formula	symmetry	method	lowest zone-center optical phonon frequency (negative if imaginary) [cm^-1]
LaPtSb	F-43m, No. 216	r²SCAN	79.42